Relaxed structures from a DFT study of these cases:
- a Si vacancy with added 3 H near the interface of pseudomorphic Si0.75Ge0.25 on Si(001)
- a Si vacancy near the interface of pseudomorphic Si0.75Ge0.25 on Si(001)

They can include metastable forms and reference structures, such as a clean host or a free molecule. Learned potentials proposed many of the starting structures, and made any amorphous part.

A periodic cell (Ge30H3Si209, net moment 1 μB), relaxed in r2SCAN:
242
Lattice="12.174 0 0 0 12.174 0 0 0 32.9198" pbc="T T T"
Si 7.913 0.602 0.683
Si 11.562 1.856 0.688
Si 3.038 3.034 0.707
Si 6.679 4.289 0.688
Ge 10.343 5.479 0.709
Si 1.829 6.686 0.705
Si 5.469 7.928 0.705
Ge 9.12 9.137 0.711
Ge 0.627 10.311 0.687
Si 4.269 11.566 0.711
Ge 0.011 0.028 2.081
Si 3.659 1.218 2.074
Ge 7.309 2.447 2.079
Si 10.969 3.638 2.097
Si 2.408 4.853 2.058
Si 6.105 6.111 2.054
Si 9.749 7.312 2.114
Si 1.229 8.482 2.101
Si 4.856 9.741 2.085
Si 8.47 10.982 2.081
Ge 4.249 5.5 3.436
Si 7.91 6.715 3.434
Si 1.863 0.611 3.457
Si 5.468 1.802 3.455
Si 9.164 3.039 3.467
Si 0.603 4.277 3.452
Si 11.579 7.899 3.468
Si 3.036 9.137 3.459
Si 6.67 10.358 3.457
Ge 10.302 11.575 3.487
Si 6.087 0.01 4.833
Ge 8.532 4.883 4.848
Si 0.004 6.08 4.845
Si 3.61 7.323 4.836
Si 7.294 8.522 4.786
Si 10.966 9.717 4.815
Si 2.46 10.975 4.815
Si 9.723 1.256 4.881
Ge 1.211 2.435 4.856
Ge 4.869 3.629 4.871
Si 7.89 0.661 6.208
Si 10.385 5.468 6.241
Si 1.818 6.685 6.215
Ge 5.478 7.891 6.199
Ge 9.135 9.088 6.195
Ge 0.607 10.376 6.207
Si 4.256 11.615 6.187
Si 11.54 1.827 6.259
Si 3.028 3.049 6.273
Si 6.706 4.257 6.256
Si 12.172 0.032 7.638
Si 3.65 1.222 7.606
Si 7.301 2.449 7.621
Si 10.965 3.652 7.624
Si 2.425 4.877 7.61
Si 6.078 6.059 7.614
Si 9.725 7.253 7.606
Si 1.191 8.507 7.56
Ge 4.88 9.794 7.591
Ge 8.549 11 7.587
Si 1.833 0.632 8.985
Si 5.464 1.856 8.97
Si 9.135 3.04 8.984
Si 0.614 4.268 8.995
Si 4.254 5.451 8.97
Si 7.905 6.661 8.957
Ge 11.552 7.918 8.996
Ge 2.981 9.16 8.967
Si 6.723 10.395 8.965
Si 10.372 11.585 9.02
Si 8.493 4.859 10.34
Ge 7.339 8.551 10.316
Ge 6.115 0.039 10.375
Si 9.725 1.223 10.367
Si 1.249 2.453 10.354
Si 4.846 3.65 10.368
Si 0.025 6.077 10.379
Ge 3.623 7.285 10.355
Si 10.954 9.766 10.404
Si 2.38 10.988 10.369
Si 5.483 7.947 11.646
Ge 11.587 1.795 11.742
Si 6.708 4.177 11.663
Ge 10.323 5.508 11.735
Si 7.946 0.638 11.793
Si 3.038 3.045 11.759
Si 1.811 6.671 11.786
Si 9.139 9.162 11.771
Si 0.611 10.342 11.764
Ge 4.23 11.558 11.763
H 5.925 6.697 12.307
Si 3.609 1.226 13.143
Si 7.303 2.469 13.139
Si 2.393 4.84 13.147
Si 9.745 7.351 13.138
Si 1.259 8.526 13.119
Si 8.535 10.971 13.149
Ge 10.931 3.648 13.174
Ge 4.902 9.68 13.18
Si 0.01 12.132 13.16
H 5.272 5.699 13.734
H 6.943 6.26 13.77
Si 1.827 0.565 14.517
Ge 5.463 1.821 14.53
Si 9.082 3.07 14.545
Si 0.609 4.241 14.525
Ge 11.587 7.953 14.512
Si 3.036 9.093 14.547
Si 6.745 10.345 14.547
Si 10.356 11.551 14.518
Si 4.127 5.403 14.617
Si 8.053 6.727 14.623
Ge 9.716 1.215 15.909
Ge 1.226 2.407 15.919
Ge 0.019 6.067 15.933
Si 3.644 7.29 15.928
Si 7.331 8.534 15.93
Si 10.953 9.769 15.926
Si 2.439 10.931 15.896
Si 6.086 12.14 15.917
Si 4.851 3.638 15.964
Si 8.549 4.869 15.954
Si 7.879 0.587 17.302
Si 11.556 1.818 17.316
Si 3.06 3.022 17.33
Si 6.696 4.269 17.285
Si 10.351 5.452 17.329
Si 1.854 6.696 17.324
Si 5.489 7.905 17.268
Si 9.144 9.137 17.297
Si 0.614 10.35 17.277
Si 4.255 11.544 17.271
Si 7.298 2.433 18.645
Si 6.089 6.088 18.649
Si 4.87 9.725 18.638
Si 3.656 1.187 18.661
Si 10.965 3.637 18.681
Si 2.443 4.858 18.671
Si 9.744 7.302 18.655
Si 1.217 8.527 18.655
Si 8.52 10.95 18.663
Si 0.002 12.163 18.656
Si 1.827 0.596 20.019
Si 5.48 1.817 20.014
Si 9.124 3.032 20.017
Si 0.617 4.253 20.03
Si 4.27 5.474 20.02
Si 7.914 6.695 20.012
Si 11.568 7.91 20.016
Si 3.047 9.127 20.011
Si 6.691 10.336 20.011
Si 10.349 11.559 20.017
Si 9.74 1.21 21.377
Si 1.224 2.425 21.38
Si 4.873 3.644 21.375
Si 8.52 4.865 21.371
Si 0.002 6.084 21.378
Si 3.653 7.301 21.374
Si 7.302 8.516 21.376
Si 10.955 9.733 21.377
Si 2.437 10.948 21.378
Si 6.09 12.165 21.372
Si 7.915 0.598 22.735
Si 11.566 1.822 22.735
Si 3.048 3.039 22.736
Si 6.698 4.255 22.734
Si 10.347 5.474 22.732
Si 1.828 6.694 22.735
Si 5.477 7.908 22.735
Si 9.129 9.125 22.735
Si 0.608 10.342 22.736
Si 4.263 11.562 22.734
Si 3.655 1.214 24.095
Si 7.307 2.428 24.092
Si 10.957 3.649 24.093
Si 2.435 4.866 24.093
Si 6.087 6.081 24.093
Si 9.738 7.298 24.093
Si 1.217 8.518 24.096
Si 4.87 9.736 24.093
Si 8.523 10.951 24.098
Si 0 12.17 24.095
Si 1.826 0.609 25.452
Si 5.48 1.822 25.452
Si 9.131 3.038 25.452
Si 0.609 4.26 25.453
Si 4.261 5.475 25.452
Si 7.913 6.69 25.452
Si 11.563 7.909 25.454
Si 3.044 9.13 25.452
Si 6.695 10.343 25.454
Si 10.349 11.563 25.456
Si 9.74 1.215 26.816
Si 1.218 2.436 26.813
Si 4.87 3.648 26.81
Si 8.519 4.863 26.812
Si 12.172 6.085 26.814
Si 3.652 7.303 26.808
Si 7.306 8.517 26.811
Si 10.957 9.736 26.814
Si 2.436 10.957 26.811
Si 6.086 12.17 26.813
Si 7.91 0.607 28.172
Si 11.567 1.828 28.175
Si 3.045 3.044 28.171
Si 6.692 4.256 28.172
Si 10.344 5.472 28.171
Si 1.827 6.697 28.169
Si 5.478 7.909 28.166
Si 9.13 9.13 28.172
Si 0.611 10.348 28.17
Si 4.259 11.566 28.173
Si 0.005 0 29.529
Si 3.652 1.22 29.534
Si 7.298 2.43 29.534
Si 10.956 3.652 29.538
Si 2.437 4.873 29.529
Si 6.079 6.083 29.528
Si 9.733 7.299 29.526
Si 1.221 8.524 29.53
Si 4.872 9.734 29.523
Si 8.521 10.958 29.533
Si 1.827 0.61 30.893
Si 5.473 1.828 30.901
Si 9.123 3.04 30.892
Si 0.615 4.265 30.89
Si 4.256 5.481 30.898
Si 7.902 6.697 30.883
Si 11.563 7.909 30.877
Si 3.053 9.126 30.889
Si 6.691 10.349 30.888
Si 10.351 11.573 30.885
Si 8.495 4.867 32.237
Si 0.019 6.099 32.243
Si 7.275 8.516 32.241
Si 10.952 9.736 32.219
Si 2.472 10.961 32.239
Si 9.741 1.219 32.257
Si 1.219 2.439 32.252
Si 4.857 3.655 32.262
Si 3.65 7.305 32.265
Si 6.085 12.172 32.256

A periodic cell (Ge30H3Si209, charge -1), relaxed in r2SCAN:
242
Lattice="12.174 0 0 0 12.174 0 0 0 32.9198" pbc="T T T"
Si 7.914 0.597 0.69
Si 11.564 1.851 0.694
Si 3.038 3.03 0.713
Si 6.681 4.284 0.694
Ge 10.344 5.475 0.716
Si 1.83 6.68 0.709
Si 5.471 7.922 0.709
Ge 9.122 9.132 0.716
Ge 0.63 10.307 0.693
Si 4.271 11.561 0.716
Ge 0.014 0.023 2.089
Si 3.662 1.211 2.079
Ge 7.311 2.441 2.086
Si 10.971 3.633 2.104
Si 2.409 4.848 2.064
Si 6.106 6.105 2.06
Si 9.75 7.307 2.122
Si 1.23 8.475 2.107
Si 4.857 9.734 2.089
Si 8.471 10.976 2.088
Ge 4.25 5.493 3.444
Si 7.911 6.708 3.442
Si 1.869 0.603 3.465
Si 5.47 1.793 3.463
Si 9.166 3.031 3.475
Si 0.604 4.272 3.46
Si 11.581 7.893 3.476
Si 3.039 9.126 3.465
Si 6.672 10.347 3.462
Ge 10.306 11.565 3.494
Si 3.615 7.315 4.847
Si 7.294 8.513 4.798
Si 10.97 9.708 4.827
Si 2.463 10.963 4.82
Si 6.088 12.171 4.838
Si 9.724 1.244 4.887
Ge 1.22 2.43 4.862
Ge 4.872 3.621 4.88
Ge 8.534 4.875 4.856
Si 0.006 6.076 4.857
Si 7.893 0.638 6.214
Si 1.821 6.681 6.228
Ge 5.48 7.882 6.216
Ge 9.136 9.08 6.205
Ge 0.616 10.361 6.221
Si 4.259 11.594 6.193
Si 11.547 1.817 6.258
Si 3.032 3.048 6.286
Si 6.708 4.251 6.266
Si 10.384 5.466 6.253
Si 0 0.022 7.642
Si 3.648 1.203 7.6
Si 7.305 2.43 7.614
Si 10.978 3.641 7.619
Si 2.438 4.881 7.629
Si 6.082 6.048 7.633
Si 9.716 7.248 7.623
Si 1.21 8.5 7.585
Ge 4.879 9.781 7.615
Ge 8.533 10.977 7.612
Si 1.834 0.621 8.99
Si 5.466 1.818 8.954
Si 9.153 3.013 8.966
Si 0.618 4.266 9
Si 4.26 5.461 9.002
Si 7.899 6.664 8.984
Ge 11.555 7.912 8.999
Ge 3.006 9.115 9.011
Si 6.723 10.333 9.008
Si 10.375 11.566 9.02
Si 4.852 3.607 10.33
Si 8.517 4.822 10.303
Ge 6.11 0.009 10.374
Si 9.73 1.204 10.364
Si 1.255 2.45 10.358
Si 0.034 6.079 10.387
Ge 7.245 8.484 10.414
Si 10.948 9.754 10.413
Si 2.389 10.978 10.37
Ge 3.741 7.295 10.458
Si 6.719 4.15 11.629
Ge 11.588 1.792 11.74
Ge 10.317 5.505 11.728
Si 7.947 0.613 11.787
Si 3.046 3.06 11.757
Si 1.834 6.686 11.774
Si 9.118 9.146 11.759
Si 0.612 10.339 11.763
Ge 4.224 11.562 11.779
Si 5.583 7.664 11.936
H 6.305 5.425 12.289
Si 3.604 1.242 13.135
Si 7.312 2.443 13.12
Si 2.4 4.861 13.143
Si 9.733 7.35 13.136
Si 1.266 8.528 13.121
Ge 4.913 9.642 13.117
Si 8.53 10.954 13.147
Ge 10.933 3.651 13.169
Si 0.01 12.131 13.158
H 5.198 5.928 13.717
H 6.873 6.445 13.758
Si 1.827 0.575 14.513
Ge 5.463 1.833 14.519
Si 9.077 3.074 14.533
Si 0.614 4.248 14.516
Ge 11.583 7.956 14.5
Si 3.054 9.115 14.531
Si 6.715 10.352 14.53
Si 10.351 11.554 14.51
Si 4.123 5.448 14.618
Si 8.031 6.754 14.624
Ge 9.714 1.221 15.902
Ge 1.224 2.417 15.914
Si 4.858 3.664 15.94
Si 8.534 4.881 15.935
Ge 0.016 6.075 15.925
Si 3.622 7.315 15.937
Si 7.33 8.562 15.933
Si 10.95 9.773 15.92
Si 2.438 10.938 15.888
Si 6.083 12.15 15.906
Si 7.875 0.598 17.295
Si 11.553 1.829 17.311
Si 3.066 3.039 17.312
Si 6.693 4.279 17.279
Si 10.34 5.46 17.312
Si 1.841 6.713 17.329
Si 5.484 7.918 17.262
Si 9.14 9.155 17.299
Si 0.612 10.361 17.27
Si 4.253 11.556 17.264
Si 3.655 1.202 18.65
Si 7.296 2.443 18.64
Si 6.086 6.101 18.643
Si 9.739 7.311 18.647
Si 4.866 9.737 18.634
Si -0.001 -0.001 18.651
Si 10.959 3.65 18.672
Si 2.441 4.869 18.663
Si 1.206 8.541 18.657
Si 8.519 10.966 18.664
Si 1.826 0.606 20.011
Si 5.478 1.825 20.009
Si 9.121 3.042 20.012
Si 0.615 4.261 20.021
Si 4.267 5.483 20.014
Si 7.911 6.704 20.006
Si 11.559 7.919 20.014
Si 3.043 9.137 20.007
Si 6.687 10.346 20.008
Si 10.348 11.571 20.017
Si 6.087 0 21.37
Si 9.738 1.221 21.376
Si 1.221 2.433 21.375
Si 4.871 3.653 21.371
Si 8.518 4.874 21.367
Si 0 6.092 21.373
Si 3.65 7.309 21.369
Si 7.299 8.524 21.372
Si 10.95 9.742 21.376
Si 2.435 10.958 21.374
Si 7.912 0.606 22.733
Si 11.565 1.829 22.733
Si 3.046 3.045 22.733
Si 6.696 4.261 22.731
Si 10.346 5.48 22.728
Si 1.826 6.7 22.732
Si 5.475 7.915 22.732
Si 9.124 9.132 22.735
Si 0.606 10.348 22.732
Si 4.261 11.569 22.732
Si 12.172 0.001 24.093
Si 3.653 1.22 24.093
Si 7.305 2.434 24.091
Si 10.956 3.655 24.092
Si 2.434 4.872 24.091
Si 6.085 6.087 24.091
Si 9.737 7.304 24.091
Si 1.215 8.524 24.094
Si 4.869 9.742 24.091
Si 8.52 10.957 24.097
Si 1.825 0.612 25.452
Si 5.479 1.826 25.452
Si 9.13 3.042 25.452
Si 0.608 4.264 25.452
Si 4.26 5.478 25.451
Si 7.912 6.693 25.451
Si 11.563 7.913 25.453
Si 3.042 9.134 25.451
Si 6.693 10.347 25.454
Si 10.347 11.566 25.455
Si 6.084 0 26.814
Si 9.739 1.218 26.817
Si 1.217 2.438 26.813
Si 4.869 3.651 26.811
Si 8.518 4.866 26.813
Si 12.172 6.088 26.815
Si 3.651 7.306 26.808
Si 7.305 8.52 26.811
Si 10.956 9.739 26.814
Si 2.435 10.96 26.811
Si 7.91 0.607 28.174
Si 11.567 1.829 28.176
Si 3.045 3.045 28.172
Si 6.692 4.257 28.174
Si 10.344 5.473 28.172
Si 1.827 6.698 28.171
Si 5.478 7.909 28.167
Si 9.13 9.131 28.173
Si 0.611 10.349 28.171
Si 4.258 11.566 28.175
Si 0.005 0 29.532
Si 3.652 1.22 29.536
Si 7.298 2.43 29.537
Si 10.955 3.652 29.541
Si 2.437 4.872 29.531
Si 6.079 6.083 29.531
Si 9.733 7.3 29.529
Si 1.221 8.524 29.532
Si 4.872 9.734 29.525
Si 8.521 10.958 29.535
Si 1.828 0.608 30.897
Si 5.474 1.825 30.904
Si 9.124 3.038 30.896
Si 0.615 4.263 30.893
Si 4.256 5.478 30.901
Si 7.903 6.694 30.887
Si 11.564 7.907 30.88
Si 3.054 9.124 30.892
Si 6.692 10.347 30.89
Si 10.352 11.571 30.889
Si 8.495 4.865 32.242
Si 0.019 6.096 32.247
Si 7.276 8.513 32.245
Si 10.954 9.733 32.224
Si 2.473 10.958 32.243
Si 9.742 1.216 32.262
Si 1.22 2.436 32.257
Si 4.857 3.652 32.267
Si 3.65 7.302 32.269
Si 6.087 12.169 32.26

A periodic cell (Ge30H3Si209, charge -1), relaxed in r2SCAN:
242
Lattice="12.174 0 0 0 12.174 0 0 0 32.9198" pbc="T T T"
Si 7.911 0.599 0.689
Si 11.561 1.853 0.693
Si 3.035 3.031 0.712
Si 6.678 4.287 0.692
Ge 10.342 5.477 0.714
Si 1.827 6.682 0.709
Si 5.468 7.924 0.708
Ge 9.119 9.134 0.715
Ge 0.626 10.308 0.691
Si 4.268 11.563 0.715
Ge 0.01 0.025 2.087
Si 3.658 1.214 2.079
Ge 7.308 2.444 2.085
Si 10.968 3.635 2.103
Si 2.406 4.849 2.063
Si 6.103 6.107 2.059
Si 9.748 7.309 2.121
Si 1.226 8.477 2.106
Si 4.854 9.736 2.088
Si 8.469 10.978 2.087
Ge 4.247 5.495 3.442
Si 7.909 6.71 3.44
Si 1.863 0.607 3.464
Si 5.466 1.797 3.462
Si 9.163 3.034 3.474
Si 0.601 4.274 3.46
Si 11.578 7.894 3.476
Si 3.035 9.129 3.464
Si 6.669 10.351 3.461
Ge 10.303 11.568 3.493
Si 6.085 0.001 4.837
Si 3.609 7.317 4.844
Si 7.293 8.516 4.795
Si 10.967 9.711 4.826
Si 2.458 10.966 4.818
Si 9.724 1.248 4.886
Ge 1.213 2.431 4.864
Ge 4.867 3.624 4.879
Ge 8.531 4.878 4.856
Si 0.003 6.076 4.856
Si 7.89 0.647 6.21
Si 1.819 6.681 6.228
Ge 5.476 7.884 6.207
Ge 9.134 9.08 6.205
Ge 0.61 10.368 6.219
Si 4.253 11.603 6.191
Si 11.541 1.821 6.264
Si 3.027 3.047 6.285
Si 6.706 4.251 6.263
Si 10.383 5.464 6.253
Si -0.001 0.027 7.647
Si 3.645 1.208 7.606
Si 7.302 2.435 7.617
Si 10.97 3.644 7.629
Si 2.427 4.876 7.629
Si 6.077 6.051 7.625
Si 9.722 7.247 7.623
Si 1.194 8.501 7.577
Ge 4.875 9.785 7.601
Ge 8.544 10.99 7.599
Si 1.83 0.633 8.998
Si 5.463 1.83 8.957
Si 9.142 3.018 8.978
Si 0.612 4.266 9.01
Si 4.261 5.444 8.992
Si 7.901 6.646 8.973
Ge 11.554 7.907 9.012
Ge 2.986 9.147 8.989
Si 6.719 10.373 8.978
Si 10.375 11.571 9.026
Si 8.507 4.826 10.327
Ge 7.325 8.531 10.342
Ge 6.112 0.023 10.38
Si 9.732 1.207 10.372
Si 1.255 2.458 10.375
Si 4.843 3.607 10.351
Si 0.028 6.072 10.404
Ge 3.628 7.277 10.392
Si 10.952 9.757 10.417
Si 2.377 10.988 10.379
Si 6.719 4.115 11.651
Ge 10.315 5.492 11.743
Si 5.457 8.007 11.699
Si 7.956 0.601 11.794
Ge 11.586 1.797 11.752
Si 3.034 3.086 11.78
Si 1.815 6.657 11.817
Si 9.135 9.147 11.781
Si 0.608 10.339 11.776
Ge 4.211 11.603 11.775
H 6.277 5.213 12.534
H 5.82 6.866 12.551
Si 7.316 2.41 13.136
Si 9.699 7.327 13.145
Si 1.251 8.524 13.131
Si 3.605 1.265 13.152
Ge 10.947 3.65 13.192
Si 2.497 4.889 13.213
Ge 4.865 9.744 13.194
Si 8.533 10.952 13.159
Si 0.011 12.134 13.168
H 6.728 6.299 14.006
Si 4.405 5.537 14.431
Si 1.828 0.575 14.524
Ge 5.456 1.859 14.546
Si 9.077 3.076 14.541
Si 0.655 4.26 14.506
Ge 11.561 7.941 14.509
Si 10.353 11.555 14.523
Si 7.997 6.74 14.648
Si 3.028 9.081 14.571
Si 6.73 10.361 14.56
Ge 9.714 1.225 15.912
Ge 1.236 2.428 15.919
Si 4.832 3.753 15.887
Ge 0.032 6.066 15.931
Si 3.663 7.226 15.879
Si 10.948 9.768 15.927
Si 2.434 10.933 15.899
Si 6.075 12.165 15.921
Si 8.538 4.877 15.956
Si 7.326 8.557 15.956
Si 7.874 0.602 17.305
Si 11.561 1.831 17.311
Si 3.094 3.048 17.295
Si 6.673 4.275 17.267
Si 10.353 5.457 17.316
Si 1.872 6.72 17.307
Si 5.463 7.91 17.256
Si 9.141 9.157 17.308
Si 0.609 10.356 17.279
Si 4.249 11.553 17.275
Si 3.651 1.208 18.647
Si 7.287 2.451 18.639
Si 2.444 4.869 18.648
Si 6.087 6.099 18.636
Si 9.742 7.307 18.649
Si 4.861 9.727 18.634
Si 12.172 -0.001 18.653
Si 10.962 3.647 18.678
Si 1.211 8.529 18.653
Si 8.517 10.968 18.671
Si 1.827 0.605 20.012
Si 5.474 1.823 20.009
Si 9.117 3.042 20.011
Si 0.622 4.263 20.017
Si 4.266 5.483 20.007
Si 7.909 6.702 20.005
Si 11.562 7.92 20.014
Si 3.038 9.136 20.009
Si 6.682 10.343 20.008
Si 10.347 11.573 20.021
Si 6.084 -0.001 21.369
Si 9.735 1.223 21.377
Si 1.221 2.434 21.373
Si 4.869 3.654 21.367
Si 8.517 4.874 21.367
Si 0.001 6.091 21.37
Si 3.65 7.306 21.367
Si 7.299 8.523 21.371
Si 10.948 9.741 21.377
Si 2.431 10.956 21.375
Si 7.91 0.605 22.733
Si 11.565 1.831 22.732
Si 3.045 3.046 22.731
Si 6.694 4.261 22.729
Si 10.346 5.48 22.726
Si 1.825 6.699 22.731
Si 5.473 7.914 22.73
Si 9.123 9.133 22.735
Si 0.604 10.347 22.733
Si 4.258 11.568 22.731
Si 12.17 0.002 24.091
Si 3.651 1.22 24.092
Si 7.302 2.434 24.09
Si 10.954 3.656 24.092
Si 2.432 4.872 24.09
Si 6.083 6.087 24.09
Si 9.736 7.304 24.089
Si 1.213 8.522 24.094
Si 4.867 9.741 24.09
Si 8.517 10.957 24.097
Si 4.258 5.479 25.45
Si 7.911 6.693 25.45
Si 3.041 9.133 25.45
Si 1.823 0.613 25.451
Si 5.477 1.826 25.451
Si 9.128 3.042 25.451
Si 0.606 4.265 25.452
Si 11.56 7.913 25.452
Si 6.69 10.348 25.454
Si 10.345 11.567 25.454
Si 6.082 0 26.813
Si 9.736 1.219 26.816
Si 1.215 2.438 26.812
Si 4.867 3.652 26.81
Si 8.516 4.866 26.812
Si 12.169 6.088 26.815
Si 3.649 7.306 26.807
Si 7.303 8.52 26.81
Si 10.954 9.74 26.813
Si 2.433 10.96 26.81
Si 7.907 0.608 28.173
Si 11.564 1.83 28.175
Si 3.043 3.046 28.171
Si 6.69 4.258 28.173
Si 10.342 5.474 28.172
Si 1.825 6.699 28.17
Si 5.476 7.91 28.166
Si 9.127 9.132 28.172
Si 0.608 10.35 28.17
Si 4.256 11.568 28.174
Si 0.002 0.001 29.53
Si 3.649 1.221 29.536
Si 7.296 2.432 29.536
Si 10.953 3.653 29.54
Si 2.434 4.873 29.53
Si 6.077 6.084 29.53
Si 9.731 7.301 29.528
Si 1.219 8.525 29.531
Si 4.87 9.735 29.524
Si 8.518 10.959 29.534
Si 1.825 0.609 30.896
Si 5.471 1.827 30.904
Si 9.121 3.039 30.895
Si 0.613 4.264 30.892
Si 4.254 5.479 30.9
Si 7.9 6.696 30.886
Si 11.562 7.908 30.879
Si 3.052 9.125 30.89
Si 6.689 10.349 30.89
Si 10.349 11.572 30.888
Si 8.493 4.866 32.24
Si 0.016 6.097 32.246
Si 7.273 8.514 32.244
Si 10.951 9.735 32.222
Si 2.47 10.96 32.242
Si 9.739 1.218 32.261
Si 1.217 2.437 32.256
Si 4.855 3.654 32.266
Si 3.648 7.304 32.268
Si 6.084 12.17 32.259
